Simulation summary

| Compound | Symmetry | Functional | Remark | Magnetic moment [μB per atom] |
|---|---|---|---|---|
| ClO$_{2}$F$_{3}$ | Imm2 | r²SCAN+rVV10 | - | 0.00 |
| Sr$_{2}$VO(AsO$_{4}$)$_{2}$ | Cc | r²SCAN+U | the magnetic order is undecided | 0.07 |
| Zr$_{4}$Ni$_{5}$Sn$_{4}$ | R3m | DFT-PBE | - | 0.00 |
| alpha-hafnium nitride bromide | - | vdW-DF3-opt2 | - | 0.00 |
| ThSeS | P$\bar{6}$2m | r²SCAN+rVV10 | - | 0.00 |
| PbCl2 | Pca21 | r²SCAN+rVV10 | - | 0.00 |
| BaCu | P63/mmc | DFT-r2SCAN | - | 0.00 |
| PbB$_{6}$O$_{10}$ | C2 | DFT-r2SCAN | - | 0.00 |
| Sc$_{5}$Ga$_{3}$ | P6$_{3}$/mcm | DFT-PBE | - | 0.00 |
| MgAl$_{2}$SiN$_{4}$ | Pmn2$_{1}$ | DFT-r2SCAN | - | 0.00 |
| Rb2NaBiF6 | Fm-3m | DFT-HSE06 | - | 0.00 |
| Li$_{4}$SrP$_{2}$ | R$\bar{3}$m | LAK | - | 0.00 |
| NaCaCd4 | F-43m | DFT-r2SCAN | - | 0.00 |
| Na2RaCdSb2 | Pmc21 | DFT-PBEsol | - | 0.00 |
| CsKP$_{2}$S$_{6}$ | C2 | r²SCAN+rVV10 | - | 0.00 |
| Cr2F5 | Imma | DFT-PBE | - | 0.00 |